Simulation summary

- Sb2Te3 (I41md), on the lattice of In2Te3: r²SCAN lowest optical-branch frequency at the BZ center (negative for an imaginary mode) -66.18 cm-1
- CaRuZn (Imma): GGA-PBEsol lowest optical-branch frequency at the BZ center (negative for an imaginary mode) 130.3 cm-1, λep 0.473, electronic mean free path at T = 300 K 4.838 nm